First-principles data

* SiH2Cl2* → SiHCl2* + H* on the Si-terminated CoSi2(111) surface with 1.3 iPr-amd/nm² preadsorbed, 1.49 nm² cell, iPr-amd: N,N'-diisopropylacetamidinate: rev-vdW-DF2 Si-H bond length in the transition state (breaking bond) 1.62 Å, magnitude of the TS imaginary frequency with the slab atoms held fixed 328 1/cm, net Bader charge of the adsorbate at the transition state -0.39 e, ΔZPE‡ (forward) -0.12 eV